Calculated properties

Compound & Case & Method & Remark & Arrhenius activation energy of molecular desorption at 250 °C [eV] & Base-10 logarithm of the rate constant for desorption of the intact molecule in s⁻¹ at 150 °C & Base-10 logarithm of the rate constant for desorption of the intact molecule in s⁻¹ at 250 °C & Base-10 logarithm of the rate constant for desorption of the intact molecule in s⁻¹ at 350 °C & Base-10 logarithm of the rate constant for desorption of the intact molecule in s⁻¹ at 450 °C \\
\hline
SiO$_{2}$(101) in the α-cristobalite phase functionalized with Si-H groups at 4.9 nm⁻² & MoOCl4 adsorbed, cell footprint 1.63 nm² & transition-state theory on HSE06-D3(BJ)//r2SCAN+rVV10 & not checked against measurements & 0.58 & 9.8 & 11.1 & 12.0 & 12.6 \\